Task: estimate the r²SCAN+rVV10 result for a-Ge₀.₃₈Te₀.₂₈Se₀.₃₄ (remark: a learned potential made the glass).
Answer: density 4.878 g cm⁻³, E 21.285 GPa, average atomic coordination 2.753, average distance between bonded atoms 2.526 Å and ΔE_form -0.077 eV per atom

Task: estimate the r²SCAN+rVV10 result for a-Si₀.₈₁N₀.₁₂O₀.₀₇ (2.475 g/cc) (remark: a learned potential made the glass).
Answer: vibrational specific heat (harmonic, T = 500 K) 0.860 J g⁻¹ K⁻¹ and vibrational specific heat (harmonic, T = 600 K) 0.891 J g⁻¹ K⁻¹

Task: estimate the r²SCAN+rVV10 result for a-Ge₀.₁₄Si₀.₃₆S₀.₅ (remark: a learned potential made the glass; this method failed its lab check; its conductivities tend to be low).
Answer: κ_AF at 600 K 0.287 W/(m K)

Task: estimate the r²SCAN+rVV10 result for a-SiLaOxNy (Si:La = 63:37, O:N = 70:30) (remark: a learned potential made the glass).
Answer: electronic dielectric constant 3.62 and static dielectric constant ε_0 13.6